MnFeCo2(100) surface [P4/mmm] / r2SCAN / surface energy per unit area 2.61 J/m2